First-principles data

Calculations on the reaction Rh(acac)(cod)* → Rh(cyclo[CH2CH2CHCHCH2CHCHCH])(acac)* + H* on Rh(111) precovered with 4.5 C2H5 per nm² (1.57 nm² cell, acac: acetylacetonate, cod: 1,5-cyclooctadiene) with harmonic transition-state theory on RPBE//rev-vdW-DF2 (remark: may be too fast, as any rise to the separated fragments isn't counted; the reactant is unbound in this method, so this means little) yield a log10(k_1/s⁻¹), forward step, T = 200 °C of -0.9, a log10(k_1/s⁻¹), forward step, T = 300 °C of 1.4 and a log10(k_1/s⁻¹), forward step, T = 400 °C of 3.1.